Simulation summary

An inhibitor layer of 1,3-diisopropylimidazol-2-ylidene (bound by IiPr → C9H15N2* + ½ H2) on bare TiN(100) (1.78 nm² cell) was studied in rev-vdW-DF2//r²SCAN+rVV10 (remark: r2SCAN+rVV10 missed its lab check on layers' densities and losses; its electronic state is in doubt), where its reaction energy per added molecule from 0 to 0.6 per nm² equals -1.26 eV.
Within optB88-vdW//r²SCAN+rVV10, the reaction Ru(acac)3 → C15H20O6Ru* + H* (by C-H scission; Ru(acac)3 = tris(acetylacetonato)ruthenium) at a full inhibitor layer of bis(dimethylamino)dimethylsilane (bound by SiMe2(NMe2)2 → SiC6H17N2* + ½ H2; 1.9 per nm²), less one molecule per cell, on clean Ru(0001) surface (1.57 nm² cell) (remark: not checked against measurements) is found to have an E(adsorbed products) − E(separated reactants) of -2.11 eV.
The reaction SiH(NMe2)3 → Si(NMe2)3* + H* (SiH(NMe2)3 = tris(dimethylamino)silane) at a full inhibitor layer of aniline (bound by aniline → C6H6N* + ½ H2; 2.7 per nm²) on clean W(110) surface (1.48 nm² cell) was studied in r²SCAN+rVV10 (remark: not checked against measurements), where its transition-state energy relative to the separated reactants equals 0.85 eV, its barrier height measured from the adsorbed state equals 1.69 eV and its E(adsorbed products) − E(separated reactants) equals -1.09 eV.
Within HSE06-D3(BJ)//r²SCAN+rVV10, the reaction C6H11* + H2 → C6H12 + H* at a full inhibitor layer of 3-hexyne (bound by hexyne + H* → C6H11*; 2.7 per nm²) on amorphous WO3 surface bearing 4.1 OH groups per square nanometer, a model of the native oxide on W metal (1.46 nm² cell) (remark: r2SCAN+rVV10 missed its lab check on layers' densities and losses; an approximate top, which may be no true saddle; one patch of a glass that a learned potential made) is found to have a barrier height measured from the adsorbed state of 2.75 eV and a transition-state energy relative to the separated reactants of 2.71 eV.